Calculations on the third transition state in the aqueous cleavage of the Hf-N bond of HfF3-NH2 (a cluster model of the oxidised surface of a nitride of Hf) by HF2⁻ (3 further explicit waters, etchant at 1 mol/L, a path on which the metal first binds the new group; at this point: Hf-N breaks) with ωB97M-V/SMD//B3LYP-D4 yield a Hf-N WBO (bond to leaving group) of 0.15, a net atomic charge of the hafnium centre from intrinsic atomic orbitals of 1.86 e and a q_IAO(leaving N) of -0.84 e.